Calculated properties

At the ωB97X-D3(BJ) level, the gas-phase abstraction Al(CH3CH(CH3)O)(CH3)2 + CH3 → Al(CH3CH(CH2)O)(CH3)2 + CH4 shows a charge on Al in the first product from Hirshfeld population analysis of 0.60 e, a length of the new carbon–hydrogen bond in the second reaction product of 1.10 Å, a Mayer bond order of the second product's new carbon–hydrogen bond of 1.00 and a C Hirshfeld charge (product 2) of -0.17 e.

According to ωB97X-D3(BJ), the bimolecular gas-phase abstraction step Cl + AlH(CH3)2 → AlH(CH2)(CH3) + HCl has a charge on Al in the first product from Hirshfeld population analysis of 0.52 e, a length of the new chlorine–hydrogen bond in the second reaction product of 1.28 Å, a Mayer bond order of the second product's new chlorine–hydrogen bond of 0.99 and a Cl Hirshfeld charge (product 2) of -0.13 e.

At the ωB97X-D3(BJ) level, the bimolecular gas-phase abstraction step O + AlH(CH3)2 → Al(CH3)2 + OH shows a charge on Al in the first product from Hirshfeld population analysis of 0.37 e, a length of the new oxygen–hydrogen bond in the second reaction product of 0.98 Å, a Mayer bond order of the second product's new oxygen–hydrogen bond of 0.99 and an O Hirshfeld charge (product 2) of -0.17 e.

According to ωB97X-D3(BJ), the bimolecular gas-phase abstraction step H + AlH(CH3)2 → AlH(CH2)(CH3) + H2 has a charge on Al in the first product from Hirshfeld population analysis of 0.52 e, a newly formed H–H bond length in the second product of 0.76 Å and a Mayer bond index for the second product's new H-H bond of 1.00.